Simulation summary

With DD-PBE0, we obtain for a-In-Si-O (In:Si = 14:1) containing an H_i defect (152-atom sample no. 4, Fermi level at the conduction band minimum, against ½H2) (remark: a learned potential made the glass; not checked against measurements; includes a lasting rearrangement of the glass) a formation energy at the most stable site (charge -1, as a hydroxyl beside two trapped electrons) of 0.15 eV.